DFT results

## CaHg2As2 (P-3m1, No. 164)
r2SCAN+rVV10 results
magnetization M: 0.0 μ_B/atom

## NiGeO3 (R-3, No. 148)
r2SCAN+U results
magnetization M: 0.0 μ_B/atom

## Nb5CuB3 (C2/m, No. 12)
r2SCAN meta-GGA results
magnetization M: 0.0 μ_B/atom

## ScSbN (Cmce, No. 64)
r2SCAN+rVV10 results
magnetization M: 0.0 μ_B/atom

## Bi2Mn2O7 (Fd-3m, No. 227)
r2SCAN+U results
magnetization M: 0.0 μ_B/atom

## Zn3MnFe8S16 (P-42_1c, No. 114)
r2SCAN meta-GGA results
magnetization M: 0.2 μ_B/atom

## C21N (P-1, No. 2)
r2SCAN meta-GGA results
magnetization M: 0.0 μ_B/atom

## Mn2SiTeF6 (C2, No. 5)
r2SCAN+U results
magnetization M: 0.0 μ_B/atom

## HfAgSn2 (C2, No. 5)
r2SCAN meta-GGA results
magnetization M: 0.0 μ_B/atom

## La2TiAu4O2 (Cmce)
r2SCAN meta-GGA results
magnetization M: 0.0 μ_B/atom

## TiFe3C (Pm-3m, No. 221)
DFT (PBEsol) results
magnetization M: 0.0 μ_B/atom

## LaCu3O2(CO3) (Pmn21)
r2SCAN+rVV10 results
magnetization M: 0.0 μ_B/atom

## SrW5Si3 (Cmmm, No. 65)
r2SCAN meta-GGA results
magnetization M: 0.0 μ_B/atom

## Au5SbS4 (P2_1/c, No. 14)
r2SCAN+rVV10 results
magnetization M: 0.0 μ_B/atom

## Sc3MgSi (P4/nmm, No. 129)
r2SCAN meta-GGA results
remark: the magnetic order is undecided
magnetization M: 0.1 μ_B/atom

## Mn2Sc2Se5 (Cm, No. 8)
r2SCAN+rVV10 results
magnetization M: 0.0 μ_B/atom